LiHfPdGa (F-43m) / TPSS / volume 15.3 Å³ per atom
Sc2PbHfO6 (R3, rhombohedral) / GGA-PBEsol / energy of formation -3.04 eV per atom
ordered Sn2.5Ge0.5Si2C (Cm, monoclinic) / HSEsol / volume 21.1 Å³ per atom
CaLaPTe (R3m, rhombohedral) / HSE / computed smallest direct gap 2.101 eV
MnGaGe (P4/nmm, tetragonal), -3.6% (100) biaxial strain / HISS / computed band gap 0.00 eV
Hf5BN4 (I4/m, tetragonal) / vdW-DF3-opt1 / volume 11.9 Å³ per atom
Ti2GeAsTe2 (P-4m2, tetragonal), keeping the Ti2SiAsTe2 lattice / HSE06+D3(BJ) (remark: without LO-TO splitting) / top optical phonon 333 cm⁻¹
Al2Ga3N3O3 (Pmm2) / r²SCAN / density 4.483 g/cm³ / mean distance to the nearest neighbour 1.817 Å / lattice constant a 3.123 Å / lattice constant b 9.486 Å / lattice constant c 4.416 Å / mean distance from Al to its 4 nearest neighbours 1.854 Å
PbMg4Te2SSe2 (Cm, monoclinic) / PET-OMAD-S (machine-learned potential) / energy of formation -0.94 eV per atom
cadmoselite (CdSe), +0.8% (11-20) biaxial strain / r²SCAN / lattice constant a 4.360 Å / lattice constant c 7.141 Å / density 5.453 g/cm³ / mean distance to the nearest neighbour 2.662 Å / shortest distance from Cd to its first shell of neighbours 2.662 Å / longest distance from Cd to its first shell of neighbours 2.671 Å [measured: unstrained CdSe (P63mc): density = 5.66 g/cm³; unstrained CdSe (wurtzite, P63mc): a = 4.309 Å (table headed low temperature)]
Mg3Ru2Ag (P4/mmm, tetragonal) / LDA (VWN) / net moment 0.16 μB per atom
Na4GaI5 (C2/m, monoclinic) / r²SCAN / mean distance from I to its 6 nearest neighbours 3.251 Å